First-principles data

formula  symmetry  method  result
SrMg2As2O8  R-3  r2SCAN+D3(BJ)  lowest q = 0 optical phonon frequency ν_opt (minus sign if imaginary) 74.48 cm⁻¹; average high-frequency dielectric constant 3.043; n_∞ (orientational average) 1.744; birefringence n_∥ − n_⊥ relative to the optic axis -0.015
HfN3TiZr  P3m1  DFT (PBEsol)  lowest q = 0 optical phonon frequency ν_opt (minus sign if imaginary) 130.2 cm⁻¹; 300 K lattice-scattering resistivity in the basal plane 17.35 uOhm cm; phonon-limited resistivity along the c axis at 300 K 16.61 uOhm cm; electron-phonon interaction constant lambda 0.694; conduction-electron mean free path at 300 K 4.848 nm